According to rev-vdW-DF2, AsSCl (space group P6₃mc, no. 186) has a formation energy of -0.49 eV per atom.

At the PBEsol level, TaW₃CN₃ (space group Pmm2, no. 25) shows a formation energy of -0.58 eV per atom.

At the WC level, BaLaZn₂Sb₂ (space group P3̄m1, no. 164) shows a formation energy of -0.68 eV per atom.

According to PET-MAD-S 1.6 (machine-learned potential), OsRuP₄ (space group P2/m, no. 10) has a formation energy of -0.65 eV per atom.

At the HSE06 level, Co₂Sn₃Pb (space group Fmm2, no. 42) shows a formation energy of 0.28 eV per atom.

At the LDA level, Y3SbTe2 (space group P-3m1) shows a formation energy of -1.42 eV per atom.

At the optB88-vdW level, Ca₂NiPdIn₄ (space group Amm2, no. 38) (remark: doubtful: it includes the strain energy of another functional's geometry) shows a formation energy of -0.52 eV per atom.

According to PET-OMat-S (machine-learned potential), ordered Hf₁.₅Zr₀.₅N₂Se (space group Cm, no. 8) has a formation energy of -1.70 eV per atom.

At the MACE-MPA-0+D3(BJ) (machine-learned potential) level, As₃S₃O₂ (space group I4/mmm, no. 139) shows a formation energy of -0.46 eV per atom.

According to vdW-DF3-opt2, ordered Cd₀.₆₂₅Hg₀.₃₇₅S (space group P3m1, no. 156) (remark: doubtful: it includes the strain energy of another functional's geometry) has a formation energy of -0.53 eV per atom.

According to optB88-vdW, LaIrC₂ (space group Cmcm, no. 63) (remark: doubtful: it includes the strain energy of another functional's geometry) has a formation energy of -0.35 eV per atom.

At the r2SCAN level, ordered Sr₀.₅Ca₀.₅ (space group R3̄m, no. 166) shows a formation energy of 0.03 eV per atom.